Computed values

With HSE06 hybrid DFT, we obtain for La<sub>3</sub>AsS<sub>3</sub> (#11) (uniaxial strain ε = -0.8% along [001]) a volume per atom of 29 Å3/atom. With r2SCAN meta-GGA, we obtain for the manganese vanadium boride MnV<sub>5</sub>B<sub>8</sub> (#5) (biaxial ε<sub>∥</sub> = -0.5%, (100) plane) a calculated band gap of 0.0 eV. With DFT (PBEsol), we obtain for the La-Rh-Li compound La<sub>4</sub>RhLi<sub>3</sub> (#25) a DOS within ~0.2 eV of E<sub>F</sub> of 1.077 states/eV per atom, a Voigt–Reuss–Hill shear modulus of 8.82 GPa, a Hill Young's modulus E<sub>H</sub> of 23.62 GPa, a Hill-averaged Poisson ratio of 0.339, a polycrystalline longitudinal sound velocity of 2.640 km s⁻¹ and a polycrystalline transverse sound velocity of 1.302 km s⁻¹. Calculations on the cadmium rhodium selenide CdRh<sub>2</sub>Se<sub>4</sub> (#12) with r2SCAN meta-GGA yield a ΔH<sub>f</sub> of -0.5 eV atom⁻¹. With rev-vdW-DF2, we obtain for the barium gold fluoride BaAu<sub>2</sub>F<sub>12</sub> (#115) (remark: doubtful) a conduction-band effective mass of 1.63 mₑ. With DFT-LDA, we obtain for the Co-Ni compound Co<sub>3</sub>Ni (#187) a DOS within ~0.2 eV of E<sub>F</sub> of 1.007 states/eV per atom, an average Fermi velocity of 2.920 10⁵ m/s, a spin polarization ratio near the Fermi energy of -59.24 % and a largest single-site spin moment (m<sub>max</sub>) of 1.517 μB. Calculations on the potassium thallium zinc arsenide KTlZn<sub>2</sub>As<sub>2</sub> (#164) (fixed KTlZn<sub>2</sub>P<sub>2</sub> cell) with vdW-DF-cx yield a hole conductivity effective mass (directional harmonic mean) of 0.255 mₑ. With PET-MAD-S 1.6 (machine-learned potential), we obtain for In<sub>3</sub>Ga<sub>3</sub>AsP<sub>5</sub> (#6) a ΔH<sub>f</sub> of -0.3 eV atom⁻¹.